| formula | symmetry | system | theory | result |
|---|---|---|---|---|
| LiNi5Si3 | P63/mcm | (10-10) surface, no spin | r²SCAN | surface energy 1.58 J/m² |
| Tl₂SeS (010) | Fmmm | - | r²SCAN+rVV10 | surface energy 0.31 J/m² |
| nickel (111) | - | slab: large | r²SCAN | adsorption energy of H by r2SCAN -0.507 eV; adsorption energy of CO by r2SCAN -1.76 eV; adsorption energy of H less that of CO by r2SCAN 1.26 eV |
| CuHg₂InS₄ | Pmn2₁ | - | HSE06 | bulk modulus in HSE06 62 GPa; shear modulus in HSE06 22 GPa; Young's modulus in HSE06 59 GPa |